Si2N2O in Cmc2_1, No. 36, P–P complex (PSi–PSi), minimum-energy configuration at every charge state by HSE (remark: not checked against measurements) => V_rel (q = 0) -1.6 Å^3, formation energy sensitivity to equibiaxial tensile strain in the (001) plane for the defect with charge 0, ∂E_form/∂ε -26 meV/%, strain derivative of the defect formation energy under uniaxial tension along [100], charge state 0 50 meV/%
hexagonal GaN, Sc–H complex (Sc_Ga–H_i), minimum-energy configuration at every charge state by HSE (remark: not checked against measurements) => ΔV_rel (q = -1, E_F = E_V) 9.0 Å^3, defect relaxation volume in charge state -1 at E_F = E_CBM 2.9 Å^3, dE_f/dε_∥ ((001) biaxial strain, tension positive, charge state -1, E_F = E_VBM) -139 meV/%, strain sensitivity of the defect formation energy under [100] uniaxial tensile stress, signed minimum over orientations (q = -1, Fermi level at VBM) -50 meV/%, formation energy change per unit tensile strain under [100] uniaxial stress, highest value over orientations, q = -1, E_F at the valence band maximum -42 meV/%
zinc-blende GaP in F-43m, Si on Ga's site next to Si on Ga's site, in its lowest form at each charge by r²SCAN (remark: the pair may not be bound; not checked against measurements) => ΔV_rel (q = +2, E_F = E_V) -4.2 Å^3, defect relaxation volume in charge state +2 at E_F = E_CBM -10.3 Å^3, minimum dE_f/dε over defect orientations for biaxial tensile strain in the (001) plane, q = +2, E_F at the VBM 24 meV/%, maximum dE_f/dε over defect orientations for biaxial tensile strain in the (001) plane, q = +2, E_F at the VBM 31 meV/%, strain sensitivity of the defect formation energy under [110] uniaxial tensile stress, signed minimum over orientations (q = +2, Fermi level at VBM) 12 meV/%, formation energy change per unit tensile strain under [110] uniaxial stress, highest value over orientations, q = +2, E_F at the valence band maximum 16 meV/%
diamond cubic Si in Fd-3m, Zn on Si's site next to interstitial H, in its lowest form at each charge by HSE => ΔV_rel (q = -1, E_F = E_V) 9.9 Å^3, defect relaxation volume in charge state -1 at E_F = E_CBM 12.7 Å^3, minimum dE_f/dε over defect orientations for biaxial tensile strain in the (001) plane, q = -1, E_F at the VBM -82 meV/%, maximum dE_f/dε over defect orientations for biaxial tensile strain in the (001) plane, q = -1, E_F at the VBM -64 meV/%, strain sensitivity of the defect formation energy under [110] uniaxial tensile stress, signed minimum over orientations (q = -1, Fermi level at VBM) -45 meV/%, formation energy change per unit tensile strain under [110] uniaxial stress, highest value over orientations, q = -1, E_F at the valence band maximum -23 meV/%
HfZrO4 in Pc, Al on Zr's site next to Ti on Hf's site, an ordered alloy, in its lowest form at each charge by HSE (remark: not checked against measurements) => ΔV_rel (q = -2, E_F = E_V) -0.5 Å^3, defect relaxation volume in charge state -2 at E_F = E_CBM -4.0 Å^3
cubic AlAs, Si–vacancy complex (SiAl–VAl), minimum-energy configuration at every charge state by HSE (remark: the spin is unsure; not checked against measurements) => V_rel (q = 0) -12.6 Å^3, (dE_f/dε_∥)_min over orientations, (001) biaxial strain, tension positive, q = 0 23 meV/%, maximum dE_f/dε over defect orientations for biaxial tensile strain in the (001) plane, charge state 0 82 meV/%, strain derivative of the defect formation energy for uniaxial stress along [110] (tensile strain positive), charge state 0, minimum over defect orientations -16 meV/%, strain derivative of the defect formation energy for uniaxial stress along [110] (tensile strain positive), charge state 0, maximum over defect orientations 47 meV/%
wurtzite AlN in P6_3mc, No. 186, Be–Zr complex (BeAl–ZrAl), minimum-energy configuration at every charge state by r²SCAN (remark: not checked against measurements) => ΔV_rel (q = -1, E_F = E_V) 5.5 Å^3, defect relaxation volume in charge state -1 at E_F = E_CBM -1.3 Å^3, dE_f/dε_∥ ((001) biaxial strain, tension positive, charge state -1, E_F = E_VBM) -301 meV/%, strain sensitivity of the defect formation energy under [100] uniaxial tensile stress, signed minimum over orientations (q = -1, Fermi level at VBM) -121 meV/%, formation energy change per unit tensile strain under [100] uniaxial stress, highest value over orientations, q = -1, E_F at the valence band maximum -81 meV/%
zircon (ZrSiO4), P–H complex (P_Si–H_i), minimum-energy configuration at every charge state by DD-r2SCAN (remark: the pair may not be bound; not checked against measurements) => ΔV_rel (q = +2, E_F = E_V) 1.1 Å^3, defect relaxation volume in charge state +2 at E_F = E_CBM 9.7 Å^3, dE_f/dε_∥ ((001) biaxial strain, tension positive, charge state +2, E_F = E_VBM) -64 meV/%, strain sensitivity of the defect formation energy under [100] uniaxial tensile stress, signed minimum over orientations (q = +2, Fermi level at VBM) -62 meV/%, formation energy change per unit tensile strain under [100] uniaxial stress, highest value over orientations, q = +2, E_F at the valence band maximum 1 meV/%
Au in Fm-3m, No. 225, Sn–vacancy pair (SnAu–VAu), at the energy minimum of the migration path by r²SCAN (remark: a rival form or path lies close; the same calculation in PBEsol missed its lab check) => defect relaxation volume -3.1 Å^3
β-Ga2O3, Be–Cl complex (BeGa–ClO), minimum-energy configuration at every charge state by DD-r2SCAN (remark: not checked against measurements) => ΔV_rel (q = +1, E_F = E_V) 3.8 Å^3, defect relaxation volume in charge state +1 at E_F = E_CBM 11.0 Å^3
cubic GaAs, Mg–Sn complex (MgGa–SnGa), minimum-energy configuration at every charge state by DD-r2SCAN => V_rel (q = 0) 18.2 Å^3, (dE_f/dε_∥)_min over orientations, (001) biaxial strain, tension positive, q = 0 -99 meV/%, maximum dE_f/dε over defect orientations for biaxial tensile strain in the (001) plane, charge state 0 -95 meV/%, strain derivative of the defect formation energy for uniaxial stress along [110] (tensile strain positive), charge state 0, minimum over defect orientations -50 meV/%, strain derivative of the defect formation energy for uniaxial stress along [110] (tensile strain positive), charge state 0, maximum over defect orientations -44 meV/%
Al3V in I4/mmm, No. 139, O–vacancy complex (O_i–v_Al), Al vacancy at Wyckoff 2b, D0_22 structure by r²SCAN (remark: it's magnetic in only some functionals) => point-defect relaxation volume from a 256-site supercell calculation 6.5 Å^3, nearest defect atom–Al distance 1.80 Å, O defect to vacant-site-center distance 2.05 Å, on-site magnetic moment of the O point defect, component along the net moment of the supercell 0.12 Bohr magnetons
ferroelectric orthorhombic HfO2, N–Sr complex (NO–SrHf), minimum-energy configuration at every charge state by DD-r2SCAN (remark: not checked against measurements) => ΔV_rel (q = -1, E_F = E_V) 13.6 Å^3, defect relaxation volume in charge state -1 at E_F = E_CBM 11.8 Å^3, dE_f/dε_∥ ((001) biaxial strain, tension positive, charge state -1, E_F = E_VBM) -213 meV/%, first derivative of the defect formation energy with respect to tensile strain, [100] uniaxial stress, q = -1, Fermi level pinned at the top of the valence band -81 meV/%
rutile GeO2 in P4_2/mnm, No. 136, Al–Al complex (AlGe–AlGe), minimum-energy configuration at every charge state by HSEsol (remark: the pair may not be bound; not checked against measurements) => ΔV_rel (q = -2, E_F = E_V) 0.7 Å^3, defect relaxation volume in charge state -2 at E_F = E_CBM -15.9 Å^3, dE_f/dε_∥ ((001) biaxial strain, tension positive, charge state -2, E_F = E_VBM) -36 meV/%, first derivative of the defect formation energy with respect to tensile strain, [100] uniaxial stress, q = -2, Fermi level pinned at the top of the valence band -9 meV/%
cuprite (Cu2O), Cl–vacancy complex (ClO–VO), minimum-energy configuration at every charge state by r²SCAN (remark: not checked against measurements) => ΔV_rel (q = -1, E_F = E_V) -14.3 Å^3, defect relaxation volume in charge state -1 at E_F = E_CBM -17.3 Å^3, minimum dE_f/dε over defect orientations for biaxial tensile strain in the (001) plane, q = -1, E_F at the VBM 11 meV/%, maximum dE_f/dε over defect orientations for biaxial tensile strain in the (001) plane, q = -1, E_F at the VBM 65 meV/%, strain sensitivity of the defect formation energy under [110] uniaxial tensile stress, signed minimum over orientations (q = -1, Fermi level at VBM) -49 meV/%, formation energy change per unit tensile strain under [110] uniaxial stress, highest value over orientations, q = -1, E_F at the valence band maximum 75 meV/%
sapphire (Al2O3), F–Zr complex (FO–ZrAl), minimum-energy configuration at every charge state by r²SCAN (remark: not checked against measurements) => ΔV_rel (q = -1, E_F = E_V) 16.1 Å^3, defect relaxation volume in charge state -1 at E_F = E_CBM 8.1 Å^3